Computed values

At the r²SCAN level, the (100) SnNi2Ti2 surface in P4_2/mnm (6.7 Å film) shows a surface energy of 2.03 J/m².

At the HSE level, the (10-10) AlIrTh surface in P-62m (18.5 Å film) (remark: doubtful: it includes the strain energy of another functional's geometry) shows a surface energy of 1.64 J/m².

According to WC, the (010) Al2Si2O7 surface in C2/m (8.1 Å film) (remark: doubtful: it includes the strain energy of another functional's geometry) has a surface energy of 1.28 J/m².

At the GGA-PBEsol level, the (100) surface of W5Ag3 in Immm (6.7 Å film) (remark: doubtful: the cells may differ in a second way, such as a distortion that only some of them made, so their differences needn't come from the stated change) shows a surface energy of 2.10 J/m².